Simulation summary

Compound, Symmetry, Theory, Density ρ [g/cm^3], Formation energy ΔE_cp relative to the most competing phases [meV per atom], Energy of cohesion [eV atom⁻¹]
RbPaS3, Pm-3m, r2SCAN, 4.72, -65, 4.99
trigonal Li2ZrN2 (lithium zirconium nitride), P-3m1, PBE, 4.32, -155, 5.13